[SG4] Ti2Al [P-62m], (10-10)-oriented surface, 8.7 Å slab (remark: doubtful: it includes the strain energy of another functional's geometry): surface formation energy = 2.0 J m-2
[PBEsol+DMFT] Co2Cu2Al [R-3m], (10-11)-oriented surface, 6.6 Å slab: largest lasting magnetic moment of any d shell in the paramagnetic regime = 1.094 μB, largest instantaneous d-shell moment m_inst = 1.657 μB, quasiparticle mass enhancement = 2.355
[r²SCAN] YWC2 [Pnma], (110) surface, 7.2 Å film: avg. NN distance rNN = 2.072 Å, slab thickness between the outermost nuclei = 6.429 Å, minimum nearest-neighbour distance = 1.827 Å
[HSE] LaTaSi3, (11-20) surface slab, film thickness ~9 Å, plane indexed on the ordered lattice, Ga replacing the outermost Si atoms: calculated band gap Eg = 0.0 eV
[HSE] AgCoF4 [Cmmm], (010)-oriented surface, 7.2 Å slab (remark: not the ground state): IP = 8.7 eV
[PET-OMat-S (machine-learned potential)] Ce2Ni2Sn [Immm], (010)-oriented surface, 8.6 Å slab: surface formation energy = 1.0 J m-2
[HSE] Ga3S4 [I41/amd], neutral H interstitial, 28-atom cell: density of states within about 0.4 eV of the Fermi energy = 0.191 states/eV per atom
[GGA-PBEsol] Sc4PdGa3 [Pmm2], neutral missing Sc atom (v_{Sc}) (next to 3 Ga and 4 Pd), 32-atom simulation cell, with respect to the elemental phases: energy of formation = 3.1 eV